DFT results

| Compound | Symmetry | Functional | Volume [Å³ per atom] |
|---|---|---|---|
| SrBiPO6 | P312 | SevenNet-0 (machine-learned potential) | 13.9 |